With r²SCAN+rVV10, we obtain for a surface Co atom (bonded to 9 Co, and to B of the adsorbate; 0.1 Å above the adsorbate-free surface's top heavy atom; one of 2 alike) beside reacted B2H6 (split into B2H5 (on Co) and H (on Co)) on uncovered (0001) face of cobalt (adsorbed at an areal density of 1.19/nm²) (remark: other products may be lower) a d<sub>min</sub>(Co–Co) of 2.45 Å, a largest bond length d(Co–Co) of 2.51 Å and a length of the Co-B bond to the adsorbed species of 2.33 Å.